Formula; Space group; System; Theory; Remark; Result
ScNiF6; P-1; on the lattice of ScPtF6; r2SCAN; -; "mean distance to the closest neighbouring atom 1.922 angstrom; ⟨d⟩ from the Ni site to its 6 NNs 1.911 angstrom"
rhombohedral Ta4 Ti1; R3̄m; -1.2% (0001) biaxial strain; PBEsol; without LO-TO splitting; highest optical phonon frequency at Γ 196 cm⁻¹